Relaxed structures from a DFT study of an interstitial O2 molecule in amorphous Ga-Zn oxide (Ga:Zn = 5:1)

They can include metastable forms and reference structures, such as a clean host or a free molecule. Learned potentials proposed many of the starting structures, and made any amorphous part.

A periodic cell (Ga60O104Zn12, net moment 2 μB), relaxed in r2SCAN:
176
Lattice="12.8936 0 0 0 12.8936 0 0 0 12.8936" pbc="T T T"
O 5.898 0.19 0.068
O 0.445 4.905 0.126
O 9.268 1.065 0.188
O 11.836 2.412 0.172
O 2.05 2.839 0.191
O 3.541 5.545 0.182
O 3.708 11.711 0.219
Ga 7.421 1.205 0.285
Zn 7.206 7.599 0.338
O 0.193 7.532 0.397
O 1.033 0.026 0.459
Ga 5.327 5.145 0.532
O 3.365 8.752 0.633
Ga 12.247 9.367 0.597
Zn 10.062 12.268 0.846
Ga 2.163 4.561 0.851
O 11.535 11.076 0.99
O 10.681 8.351 1.234
O 7.883 9.335 1.159
O 8.593 3.997 1.346
O 11.085 5.801 1.293
Zn 2.234 1.286 1.438
O 5.918 6.715 1.371
Ga 4.82 12.402 1.476
O 0.83 10.104 1.566
O 5.641 3.857 1.699
Ga 12.812 6.368 1.819
Ga 0.165 11.877 1.802
Ga 12.052 2.126 1.962
O 7.21 1.466 2.12
Ga 2.447 9.386 2.055
O 11.515 0.382 2.291
Ga 9.996 4.694 2.267
O 8.783 11.909 2.295
O 3.809 0.729 2.434
Ga 7.211 3.316 2.36
O 1.46 5.415 2.365
O 3.356 3.422 2.549
O 0.863 2.163 2.676
Ga 8.427 10.156 2.739
O 11.177 3.433 2.915
Ga 10.431 7.583 2.98
O 5.781 11.902 2.958
Ga 5.751 6.832 3.143
O 1.963 8.038 3.212
O 3.42 10.453 3.166
Ga 7.804 0.177 3.341
O 12.222 7.268 3.434
O 9.493 6.01 3.487
O 1.024 12.359 3.513
O 2.875 3.557 3.648
Ga 2.506 6.342 3.559
O 9.56 9.02 3.697
O 4.232 5.934 3.803
O 6.019 8.515 3.822
Zn 5.16 10.23 3.923
Ga 10.932 0.242 4.027
Ga 4.742 0.351 4.064
O 7.558 3.485 4.143
Ga 0.938 1.149 4.235
O 9.307 1.096 4.234
O 7.923 10.744 4.479
O 6.592 6.125 4.636
Ga 0.613 8.066 4.609
Zn 2.247 11.059 4.574
Zn 11.887 3.38 4.684
O 0.57 9.932 4.727
O 6.678 0.428 4.826
O 4.695 2.103 4.796
Zn 8.353 5.236 4.929
O 12.11 1.405 4.958
O 1.563 6.46 5.112
O 10.913 11.752 5.169
Ga 6.435 2.503 5.266
O 3.736 12.316 5.323
Ga 9.122 9.541 5.511
Ga 4.889 5.456 5.561
Ga 6.466 7.965 5.572
O 1.871 1.879 5.705
Ga 9.349 2.182 5.741
O 10.218 3.796 5.763
Ga 12.087 10.481 5.76
O 5.87 10.112 5.962
Ga 7.132 11.62 5.993
O 12.783 4.288 6.102
Ga 3.623 2.729 6.201
O 3.185 4.526 6.161
O 8.175 8.037 6.196
O 10.845 9.163 6.194
O 5.633 3.941 6.369
Ga 1.473 5.211 6.419
O 5.069 7.063 6.508
O 3.015 9.796 6.479
O 7.726 2.488 6.565
O 0.371 8.123 6.61
O 8.138 5.327 6.888
O 8.642 10.808 6.885
Ga 11.224 4.721 7.05
Zn 11.153 12.808 7.017
O 10.673 6.486 7.125
Ga 3.741 12.734 7.124
O 9.707 1.084 7.212
Ga 4.638 9.921 7.333
Ga 1.163 1.496 7.39
Ga 1.886 8.757 7.436
O 12.351 11.321 7.4
O 6.811 12.835 7.4
Ga 11.63 8.036 7.458
O 4.032 1.602 7.604
Ga 6.933 4.237 7.743
Ga 8.87 6.797 7.717
O 1.948 12.701 7.662
Ga 8.046 1.263 8.047
O 12.374 1.186 8.054
O 2.823 7.36 8.126
O 1.023 5.454 8.161
O 4.619 11.55 8.22
Ga 4.684 6.985 8.395
Ga 8.619 10.086 8.541
O 1.787 2.761 8.572
O 5.329 8.719 8.604
Ga 0.846 11.549 8.567
O 11.492 4.253 8.838
O 5.97 5.541 8.763
O 8.91 8.317 8.813
O 1.448 9.851 8.911
O 7.304 2.841 8.96
Ga 6.282 12.174 9.07
Ga 0.472 3.934 9.232
O 11.939 8.408 9.182
O 7.096 10.561 9.442
O 8.983 5.844 9.478
Ga 2.068 6.284 9.493
Zn 3.383 1.92 9.566
O 10.046 10.816 9.592
O 8.087 0.268 9.653
Ga 12.298 1 9.88
O 3.84 6.112 10.03
O 5.523 0.62 10.105
Ga 10.428 5.004 10.199
O 0.45 12.396 10.21
O 4.72 3.165 10.318
Ga 5.174 4.92 10.342
Ga 5.811 9.392 10.336
Ga 6.344 2.247 10.422
Ga 10.958 9.348 10.358
O 12.856 2.606 10.581
O 1.123 5.015 10.615
Zn 8.464 7.346 10.592
Ga 1.033 9.286 10.641
Ga 9.404 12.303 10.554
O 10.694 0.77 10.743
O 1.528 7.515 10.892
O 3.021 0.547 11.029
O 5.075 10.95 11.072
O 4.382 8.537 11.186
O 11.334 6.252 11.329
O 9.778 3.744 11.377
O 7.179 8.663 11.467
O 2.092 10.528 11.489
O 9.809 8.624 11.611
O 12.36 9.622 11.562
Ga 4.657 12.675 11.569
Ga 1.694 12.327 11.726
O 6.219 5.253 11.82
Ga 0.256 6.33 11.761
Ga 10.29 2.13 12.019
O 7.208 2.582 11.986
O 8.932 11.492 12.13
Ga 0.434 3.177 12.24
Zn 3.418 7.255 12.166
Ga 3.766 10.019 12.193
Zn 8.103 4.44 12.302
Ga 8.479 9.771 12.342
O 8.635 6.416 12.534
Ga 10.37 7.009 12.816

A periodic cell (Ga60O104Zn12, net moment 2 μB), relaxed in HSE06:
176
Lattice="12.8936 0 0 0 12.8936 0 0 0 12.8936" pbc="T T T"
O 5.904 0.199 0.064
O 0.443 4.904 0.108
O 9.263 1.063 0.171
O 11.836 2.404 0.177
O 2.044 2.853 0.202
O 3.545 5.551 0.179
O 3.727 11.714 0.216
Ga 7.422 1.218 0.274
Zn 7.212 7.611 0.35
O 0.189 7.533 0.39
O 1.045 0.016 0.456
Ga 5.331 5.154 0.526
O 3.351 8.767 0.638
Ga 12.24 9.375 0.593
Ga 2.156 4.581 0.827
Zn 10.051 12.267 0.849
O 11.537 11.085 0.983
O 10.693 8.345 1.232
O 7.903 9.348 1.164
O 8.6 4.005 1.349
O 11.091 5.808 1.298
Zn 2.233 1.284 1.436
O 5.924 6.714 1.378
Ga 4.827 12.421 1.468
O 0.816 10.104 1.567
O 5.653 3.861 1.678
Ga 12.812 6.386 1.82
Ga 0.163 11.88 1.794
Ga 12.051 2.127 1.968
O 7.227 1.477 2.109
Ga 2.426 9.384 2.056
O 11.516 0.387 2.296
Ga 7.212 3.326 2.35
Ga 10.003 4.699 2.265
O 1.463 5.429 2.345
O 8.794 11.916 2.327
O 3.815 0.734 2.433
O 3.37 3.436 2.59
O 0.861 2.155 2.677
Ga 8.437 10.162 2.748
O 11.183 3.441 2.91
Ga 10.433 7.582 2.978
O 5.757 11.892 2.951
Ga 5.731 6.832 3.146
O 1.94 8.035 3.208
O 3.394 10.432 3.177
Ga 7.83 0.215 3.342
O 12.22 7.27 3.435
O 9.496 6.012 3.481
O 1.01 12.362 3.509
Ga 2.492 6.348 3.557
O 2.855 3.547 3.654
O 9.569 9.017 3.694
O 4.214 5.942 3.808
O 5.987 8.506 3.828
Zn 5.146 10.224 3.899
Ga 10.938 0.251 4.028
Ga 4.748 0.339 4.06
O 7.543 3.493 4.132
Ga 0.934 1.148 4.234
O 9.321 1.114 4.24
O 7.911 10.701 4.485
O 6.568 6.128 4.635
Ga 0.605 8.069 4.615
Zn 2.23 11.065 4.567
Zn 11.881 3.386 4.688
O 0.558 9.928 4.747
O 6.687 0.411 4.808
O 4.703 2.086 4.804
O 12.113 1.415 4.949
Zn 8.329 5.258 4.921
O 1.559 6.463 5.112
O 10.928 11.774 5.178
Ga 6.434 2.51 5.257
O 3.737 12.314 5.319
Ga 9.11 9.506 5.512
Ga 4.886 5.46 5.562
Ga 6.442 7.986 5.579
O 1.867 1.865 5.708
Ga 9.352 2.188 5.754
O 10.231 3.786 5.781
Ga 12.072 10.483 5.77
O 5.868 10.083 5.976
Ga 7.136 11.593 5.987
O 12.783 4.31 6.095
O 3.185 4.513 6.148
Ga 3.621 2.719 6.193
O 8.161 8.012 6.18
O 10.84 9.159 6.191
O 5.632 3.942 6.361
Ga 1.479 5.209 6.414
O 5.064 7.059 6.516
O 3.011 9.798 6.512
O 7.719 2.473 6.551
O 0.369 8.119 6.616
O 8.137 5.316 6.889
O 8.634 10.774 6.882
Zn 11.163 12.821 7.014
Ga 11.233 4.724 7.053
O 10.669 6.482 7.13
Ga 3.733 12.724 7.117
O 9.71 1.094 7.216
Ga 4.636 9.917 7.348
Ga 1.178 1.485 7.399
O 12.345 11.318 7.407
O 6.829 12.816 7.387
Ga 11.624 8.032 7.452
Ga 1.877 8.759 7.45
O 4.01 1.592 7.596
Ga 6.924 4.235 7.737
Ga 8.866 6.78 7.723
O 1.945 12.687 7.662
Ga 8.046 1.253 8.037
O 12.389 1.176 8.062
O 2.82 7.372 8.14
O 1.057 5.437 8.159
O 4.63 11.555 8.207
Ga 4.681 6.986 8.399
Ga 8.61 10.075 8.544
O 1.78 2.747 8.587
O 5.316 8.718 8.621
Ga 0.835 11.549 8.571
O 11.509 4.265 8.84
O 5.967 5.534 8.758
O 8.863 8.303 8.805
O 7.301 2.83 8.94
O 1.417 9.848 8.921
Ga 6.288 12.174 9.057
Ga 0.483 3.938 9.237
O 11.904 8.397 9.176
O 7.09 10.562 9.437
O 8.997 5.841 9.482
Ga 2.075 6.287 9.496
O 8.098 0.261 9.639
Zn 3.388 1.928 9.57
O 10.034 10.804 9.595
Ga 12.308 1.006 9.886
O 3.846 6.109 10.018
O 5.543 0.614 10.104
Ga 10.436 5 10.199
O 0.464 12.408 10.212
O 4.735 3.168 10.306
Ga 5.178 4.923 10.338
Ga 5.816 9.394 10.346
Ga 6.352 2.246 10.408
Ga 10.963 9.352 10.36
Ga 9.407 12.302 10.549
O 12.86 2.611 10.589
O 1.121 5.033 10.607
Zn 8.475 7.349 10.595
O 10.702 0.766 10.739
Ga 1.046 9.291 10.656
O 1.529 7.519 10.896
O 3.038 0.547 11.035
O 5.072 10.95 11.068
O 4.406 8.54 11.219
O 11.332 6.248 11.333
O 9.791 3.738 11.373
O 7.188 8.676 11.476
O 2.105 10.534 11.489
O 9.816 8.629 11.612
O 12.365 9.622 11.558
Ga 4.671 12.673 11.565
Ga 1.71 12.331 11.722
O 6.217 5.248 11.816
Ga 0.25 6.334 11.756
Ga 10.297 2.123 12.014
O 7.215 2.582 11.968
O 8.944 11.488 12.123
Zn 3.406 7.274 12.182
Ga 3.774 10.026 12.2
Ga 0.427 3.172 12.251
Zn 8.113 4.441 12.3
Ga 8.489 9.772 12.343
O 8.64 6.427 12.537
Ga 10.374 7.008 12.817

A periodic cell (Ga60O104Zn12, charge -1, net moment 1 μB), relaxed in r2SCAN:
176
Lattice="12.8936 0 0 0 12.8936 0 0 0 12.8936" pbc="T T T"
O 11.869 2.513 0.146
O 1.966 2.821 0.108
O 3.738 11.832 0.142
O 9.275 1.052 0.171
Ga 7.44 1.257 0.227
O 0.512 4.996 0.193
O 3.561 5.541 0.188
O 0.275 7.585 0.41
Zn 7.179 7.573 0.357
O 1.108 0.063 0.469
Ga 5.324 5.04 0.583
Ga 12.303 9.381 0.582
O 3.517 9.022 0.781
Zn 10.109 12.254 0.764
Ga 2.269 4.47 0.932
O 11.607 11.107 0.937
O 4.694 3.131 1.004
O 7.96 9.299 1.117
O 5.606 6.942 1.18
O 10.72 8.395 1.17
O 8.823 3.814 1.3
O 11.115 5.881 1.316
Ga 4.982 12.369 1.373
Zn 2.358 1.331 1.459
O 0.872 10.131 1.587
Ga 0.025 6.321 1.767
Ga 0.218 11.91 1.788
Ga 12.198 2.164 1.913
O 3.681 3.275 1.855
O 7.136 1.524 2.071
O 6.311 4.745 2.133
O 11.595 0.436 2.221
Ga 2.479 9.492 2.171
Ga 10.118 4.673 2.257
Ga 7.445 3.334 2.42
O 1.521 5.347 2.427
O 6.245 11.552 2.397
O 9.041 11.906 2.401
O 3.973 0.571 2.461
O 0.981 2.157 2.715
Ga 8.521 10.132 2.675
O 11.332 3.454 2.908
Ga 10.51 7.544 2.894
Ga 5.866 6.511 3.009
Ga 7.644 0.02 3.169
O 2.043 8.044 3.218
O 3.543 10.512 3.257
O 9.528 5.984 3.449
O 12.293 7.252 3.383
Zn 5.394 10.057 3.382
O 1.086 12.319 3.5
Ga 2.553 6.326 3.569
O 9.648 8.976 3.635
O 6.038 8.306 3.672
Ga 10.737 0.16 3.827
O 4.248 5.821 3.786
O 9.151 1.053 4.108
Ga 4.641 0.436 4.163
Ga 0.875 1.076 4.231
O 7.712 3.459 4.221
O 7.86 10.55 4.395
O 6.453 0.077 4.631
Ga 0.639 8.062 4.582
Zn 11.887 3.28 4.728
O 6.587 6.061 4.694
O 0.597 9.922 4.712
Zn 2.333 11.004 4.693
O 4.668 2.232 4.764
O 12.012 1.287 4.913
Zn 8.412 5.351 4.95
O 10.855 11.703 5.007
O 1.596 6.483 5.118
Ga 6.328 2.809 5.279
Ga 9.122 9.447 5.442
O 3.616 12.436 5.386
Ga 6.428 7.984 5.481
Ga 9.181 2.211 5.559
Ga 4.842 5.51 5.567
O 1.783 1.887 5.695
O 10.188 3.762 5.699
Ga 12.058 10.507 5.665
Ga 7.058 11.473 5.89
O 5.884 9.922 5.976
O 12.748 4.285 6.116
O 3.127 4.519 6.09
O 8.182 7.926 6.092
Ga 3.494 2.728 6.163
O 10.851 9.172 6.151
Ga 1.428 5.234 6.415
O 7.579 2.332 6.469
O 5.619 4.069 6.47
O 5.035 7.096 6.512
O 2.967 9.848 6.483
O 0.36 8.104 6.585
Zn 11.241 0.111 6.735
O 8.597 10.718 6.796
O 8.22 5.248 6.919
O 9.686 1.128 7.038
Ga 11.146 4.7 7.011
O 10.647 6.483 7.064
O 12.376 11.46 7.234
Ga 3.727 12.758 7.192
Ga 4.619 9.876 7.308
O 6.823 12.727 7.305
Ga 1.151 1.523 7.417
Ga 11.611 8.027 7.399
Ga 1.838 8.786 7.43
O 4.022 1.65 7.566
Ga 8.854 6.799 7.685
Ga 6.95 4.301 7.832
O 1.952 12.762 7.758
Ga 8.052 1.191 7.921
O 12.345 1.253 8.03
O 2.797 7.422 8.126
O 1.023 5.48 8.17
O 4.627 11.521 8.181
Ga 4.663 6.983 8.391
O 1.789 2.816 8.549
Ga 8.59 10.086 8.485
Ga 0.765 11.595 8.529
O 5.262 8.722 8.649
O 11.465 4.287 8.803
O 8.817 8.309 8.763
O 7.368 2.821 8.897
O 6.085 5.627 8.851
O 1.356 9.901 8.877
Ga 6.298 12.143 9.004
O 11.86 8.406 9.121
Ga 0.441 3.964 9.2
O 7.094 10.545 9.449
Zn 3.382 1.999 9.536
O 9.001 5.863 9.486
Ga 2.058 6.319 9.5
O 10.026 10.807 9.545
O 8.101 0.247 9.557
Ga 12.246 1.032 9.854
O 3.833 6.025 9.872
O 5.55 0.624 10.015
Ga 10.449 5.028 10.197
O 0.397 12.428 10.194
O 4.781 3.18 10.258
Ga 10.941 9.35 10.325
Ga 6.394 2.242 10.352
Ga 5.193 4.948 10.376
Ga 5.77 9.374 10.356
O 12.793 2.64 10.532
Ga 9.398 12.3 10.505
Zn 8.42 7.353 10.551
Ga 1.013 9.318 10.612
O 10.664 0.782 10.745
O 1.084 4.967 10.651
O 1.379 7.536 10.749
O 3.015 0.577 10.931
O 5.015 10.959 10.996
O 4.364 8.511 11.293
O 9.797 3.753 11.356
O 11.359 6.248 11.356
O 7.157 8.644 11.456
O 9.781 8.596 11.548
O 12.335 9.627 11.533
O 2.052 10.57 11.479
Ga 4.654 12.715 11.481
Ga 1.687 12.397 11.694
Ga 0.301 6.383 11.779
O 7.231 2.628 11.936
O 6.226 5.198 11.878
Ga 10.317 2.156 12.044
Ga 0.439 3.336 12.141
O 8.948 11.476 12.091
Ga 3.728 10.095 12.165
Zn 8.159 4.457 12.307
Ga 8.475 9.753 12.295
O 8.631 6.413 12.594
O 5.948 0.243 12.824
Ga 10.371 7.04 12.79
Zn 3.968 7.388 12.782

A periodic cell (Ga60O104Zn12, charge -1, net moment 1 μB), relaxed in HSE06:
176
Lattice="12.8936 0 0 0 12.8936 0 0 0 12.8936" pbc="T T T"
O 1.954 2.825 0.12
O 3.755 11.835 0.137
O 9.269 1.055 0.16
Ga 7.44 1.273 0.224
O 11.86 2.499 0.155
O 0.512 4.994 0.174
O 3.567 5.549 0.206
O 0.267 7.581 0.397
Zn 7.193 7.585 0.357
O 1.117 0.047 0.468
Ga 5.325 5.045 0.589
Ga 12.298 9.384 0.576
O 3.507 9.033 0.785
Zn 10.1 12.254 0.773
Ga 2.265 4.478 0.918
O 11.608 11.109 0.936
O 4.684 3.135 1.002
O 7.981 9.305 1.119
O 5.623 6.944 1.184
O 10.732 8.382 1.166
O 8.807 3.836 1.311
O 11.119 5.875 1.312
Ga 4.988 12.388 1.366
Zn 2.345 1.326 1.467
O 0.861 10.123 1.586
O 3.69 3.278 1.837
Ga 0.021 6.331 1.758
Ga 0.216 11.905 1.784
Ga 12.181 2.157 1.923
O 7.145 1.533 2.069
O 6.29 4.746 2.142
O 11.585 0.433 2.23
Ga 2.463 9.486 2.171
Ga 10.117 4.678 2.257
Ga 7.434 3.346 2.425
O 1.516 5.358 2.407
O 6.242 11.549 2.375
O 9.031 11.905 2.41
O 3.98 0.568 2.47
O 0.965 2.149 2.718
Ga 8.528 10.131 2.682
O 11.319 3.453 2.904
Ga 10.516 7.546 2.894
Ga 5.845 6.515 3.016
Ga 7.643 0.025 3.165
O 2.034 8.04 3.221
Zn 5.383 10.049 3.334
O 3.528 10.494 3.258
O 9.537 5.991 3.445
O 12.295 7.256 3.376
O 1.073 12.319 3.494
Ga 2.536 6.322 3.568
O 9.658 8.976 3.631
O 6.013 8.303 3.68
Ga 10.738 0.171 3.839
O 4.232 5.836 3.798
O 9.15 1.055 4.114
Ga 4.65 0.429 4.168
Ga 0.864 1.07 4.229
O 7.704 3.473 4.22
O 7.857 10.518 4.397
O 6.452 0.034 4.62
Ga 0.635 8.062 4.583
Zn 11.877 3.285 4.727
O 6.569 6.067 4.692
O 0.593 9.918 4.729
Zn 2.335 10.999 4.697
O 4.685 2.221 4.775
O 12.011 1.296 4.906
Zn 8.396 5.376 4.947
O 10.87 11.719 5.015
O 1.579 6.474 5.111
Ga 6.329 2.835 5.285
Ga 9.119 9.421 5.441
O 3.615 12.44 5.385
Ga 6.417 7.993 5.486
Ga 9.181 2.209 5.566
Ga 4.835 5.518 5.571
O 1.775 1.874 5.696
O 10.192 3.751 5.715
Ga 12.052 10.507 5.672
Ga 7.065 11.449 5.888
O 5.895 9.905 6.007
Ga 3.484 2.713 6.144
O 12.746 4.293 6.109
O 3.125 4.503 6.073
O 8.178 7.906 6.076
O 10.855 9.164 6.141
Ga 1.43 5.223 6.406
O 7.572 2.308 6.452
O 5.621 4.082 6.473
O 5.038 7.091 6.526
O 2.971 9.852 6.509
O 0.367 8.103 6.588
Zn 11.236 0.107 6.744
O 8.6 10.691 6.793
O 8.216 5.248 6.921
O 9.686 1.135 7.041
Ga 11.152 4.698 7.012
O 10.65 6.478 7.067
O 12.367 11.451 7.244
Ga 3.714 12.752 7.188
Ga 4.622 9.878 7.325
O 6.845 12.709 7.299
Ga 1.156 1.515 7.422
Ga 11.615 8.023 7.39
Ga 1.835 8.79 7.442
O 3.994 1.645 7.556
Ga 8.86 6.789 7.689
Ga 6.945 4.314 7.837
O 1.943 12.751 7.753
Ga 8.052 1.186 7.913
O 12.355 1.237 8.039
O 2.799 7.435 8.139
O 1.054 5.465 8.162
O 4.635 11.532 8.171
Ga 4.664 6.991 8.401
Ga 8.585 10.078 8.485
Ga 0.754 11.599 8.534
O 1.776 2.801 8.564
O 5.253 8.727 8.668
O 11.481 4.296 8.803
O 8.782 8.3 8.754
O 7.364 2.819 8.877
O 6.083 5.627 8.86
O 1.331 9.903 8.882
Ga 6.304 12.146 8.994
O 11.829 8.402 9.11
Ga 0.452 3.973 9.207
O 7.092 10.55 9.442
O 8.112 0.25 9.55
Zn 3.385 2.007 9.537
O 9.018 5.863 9.485
Ga 2.063 6.323 9.5
O 10.016 10.8 9.546
Ga 12.256 1.042 9.861
O 3.838 6.028 9.871
O 5.567 0.622 10.014
O 4.794 3.183 10.245
Ga 10.457 5.024 10.195
O 0.411 12.443 10.197
Ga 6.402 2.243 10.338
Ga 10.949 9.357 10.324
Ga 5.192 4.95 10.379
Ga 5.78 9.384 10.365
O 12.79 2.653 10.544
Ga 9.4 12.301 10.499
O 1.093 4.988 10.637
Zn 8.439 7.362 10.55
Ga 1.024 9.324 10.621
O 10.672 0.779 10.742
O 1.371 7.543 10.74
O 3.029 0.578 10.935
O 5.018 10.963 10.996
O 4.388 8.523 11.317
O 9.808 3.75 11.354
O 11.36 6.242 11.355
O 9.794 8.602 11.548
O 7.172 8.662 11.459
O 12.342 9.635 11.527
O 2.066 10.574 11.476
Ga 4.666 12.716 11.477
Ga 1.704 12.399 11.693
Ga 0.3 6.383 11.767
O 7.24 2.626 11.917
O 6.217 5.187 11.884
Ga 10.317 2.149 12.036
O 8.964 11.473 12.083
Ga 0.423 3.323 12.161
Ga 3.736 10.101 12.169
Zn 8.165 4.457 12.303
Ga 8.491 9.756 12.296
O 8.639 6.42 12.583
O 5.949 0.262 12.821
Ga 10.379 7.034 12.786
Zn 3.986 7.401 12.805

A periodic cell (Ga60O104Zn12, charge -2), relaxed in r2SCAN:
176
Lattice="12.8936 0 0 0 12.8936 0 0 0 12.8936" pbc="T T T"
O 1.908 2.815 0.025
O 11.837 2.527 0.144
O 3.753 11.84 0.139
O 9.263 1.042 0.168
Ga 7.427 1.271 0.234
O 0.493 5.016 0.194
O 3.535 5.562 0.176
Zn 7.151 7.519 0.341
O 0.262 7.598 0.413
O 1.157 0.105 0.509
Ga 5.244 4.868 0.6
Ga 12.307 9.395 0.588
O 4.661 3.077 0.776
O 3.533 9.04 0.794
Zn 10.116 12.252 0.766
Ga 2.338 4.387 0.949
O 11.639 11.134 0.92
O 7.954 9.269 1.117
O 5.588 6.947 1.19
O 10.716 8.414 1.159
O 8.786 3.807 1.301
O 11.087 5.9 1.33
Ga 4.995 12.38 1.375
Zn 2.497 1.528 1.477
O 0.878 10.14 1.596
Ga 0.034 6.288 1.742
Ga 0.257 11.937 1.785
Ga 12.219 2.166 1.896
O 3.654 3.312 1.877
O 7.138 1.508 2.081
O 11.609 0.443 2.223
Ga 10.092 4.659 2.248
O 6.296 4.771 2.151
Ga 2.478 9.485 2.178
Ga 7.382 3.335 2.413
O 1.512 5.316 2.417
O 6.255 11.529 2.382
O 9.044 11.88 2.39
O 4.001 0.551 2.493
O 0.981 2.175 2.728
Ga 8.518 10.107 2.668
O 11.324 3.451 2.888
Ga 10.518 7.521 2.874
Ga 5.854 6.502 2.997
Ga 7.659 0.001 3.163
O 2.04 8.027 3.207
Zn 5.388 10.036 3.335
O 3.539 10.497 3.274
O 12.297 7.239 3.371
O 9.523 5.97 3.452
Ga 2.538 6.297 3.546
O 1.076 12.314 3.537
O 9.653 8.953 3.627
O 6.047 8.305 3.675
Ga 10.77 0.173 3.836
O 4.241 5.859 3.817
O 9.165 1.037 4.102
Ga 4.668 0.428 4.184
Ga 0.887 1.088 4.23
O 7.71 3.457 4.213
O 7.875 10.531 4.395
O 6.474 0.038 4.63
Ga 0.641 8.049 4.568
Zn 11.887 3.29 4.704
O 6.579 6.066 4.703
O 0.605 9.909 4.715
Zn 2.335 11.015 4.699
O 4.686 2.217 4.803
O 12.022 1.298 4.92
Zn 8.398 5.349 4.942
O 10.874 11.709 5.01
O 1.59 6.47 5.106
Ga 6.331 2.843 5.291
Ga 9.13 9.435 5.433
O 3.631 12.434 5.405
Ga 9.179 2.201 5.547
Ga 6.428 7.982 5.48
Ga 4.837 5.522 5.576
O 1.788 1.89 5.706
O 10.185 3.753 5.686
Ga 12.071 10.506 5.666
Ga 7.065 11.459 5.887
O 5.898 9.911 6
O 12.742 4.281 6.108
O 3.128 4.515 6.104
O 8.186 7.92 6.09
O 10.859 9.173 6.144
Ga 3.497 2.724 6.175
Ga 1.424 5.228 6.407
O 7.579 2.306 6.454
O 5.624 4.086 6.493
O 5.038 7.1 6.531
O 2.967 9.856 6.496
O 0.366 8.099 6.585
Zn 11.243 0.103 6.742
O 8.61 10.714 6.793
O 8.223 5.242 6.919
O 9.69 1.126 7.033
Ga 11.134 4.698 6.995
O 10.644 6.484 7.04
O 12.379 11.452 7.245
Ga 3.728 12.76 7.209
Ga 4.621 9.877 7.317
O 6.825 12.715 7.307
Ga 1.151 1.522 7.425
Ga 11.614 8.022 7.389
Ga 1.832 8.796 7.438
O 4.009 1.653 7.588
Ga 8.856 6.801 7.675
O 1.948 12.759 7.76
Ga 8.054 1.184 7.913
Ga 6.95 4.325 7.86
O 12.346 1.241 8.038
O 2.792 7.436 8.137
O 1.021 5.483 8.16
O 4.628 11.52 8.194
Ga 4.661 6.986 8.403
Ga 8.594 10.086 8.483
O 1.772 2.814 8.568
Ga 0.76 11.609 8.551
O 5.256 8.725 8.662
O 11.451 4.302 8.787
O 8.814 8.308 8.756
O 7.381 2.821 8.887
O 6.103 5.651 8.884
O 1.348 9.91 8.889
Ga 6.304 12.138 9.009
O 11.847 8.392 9.112
Ga 0.424 3.977 9.194
O 8.113 0.237 9.548
O 9.003 5.864 9.474
Ga 2.05 6.325 9.501
O 7.1 10.54 9.452
O 10.034 10.806 9.539
Zn 3.373 2.017 9.56
Ga 12.244 1.043 9.868
O 3.825 6.009 9.854
O 5.566 0.625 10.017
O 4.799 3.199 10.21
Ga 10.445 5.03 10.199
O 0.409 12.451 10.215
Ga 6.395 2.251 10.341
Ga 10.947 9.347 10.32
Ga 5.193 4.966 10.412
Ga 5.769 9.371 10.366
O 12.731 2.677 10.522
Zn 8.418 7.349 10.544
Ga 9.399 12.291 10.511
O 1.065 4.986 10.637
Ga 1.028 9.334 10.631
O 10.657 0.779 10.749
O 1.376 7.549 10.746
O 3.032 0.574 10.922
O 5.017 10.96 10.99
O 4.366 8.511 11.308
O 9.78 3.761 11.355
O 11.359 6.252 11.353
O 7.157 8.633 11.453
O 9.781 8.593 11.537
O 12.336 9.632 11.528
O 2.057 10.589 11.497
Ga 4.668 12.72 11.485
Ga 1.712 12.427 11.74
Ga 0.307 6.395 11.785
O 7.246 2.621 11.915
O 6.21 5.203 11.917
Ga 10.292 2.159 12.043
Ga 0.393 3.377 12.131
O 8.962 11.453 12.091
Ga 3.735 10.098 12.172
Zn 8.13 4.463 12.314
Ga 8.472 9.734 12.304
O 8.637 6.414 12.576
O 5.98 0.209 12.817
Ga 10.372 7.052 12.782
Zn 4.017 7.385 12.829
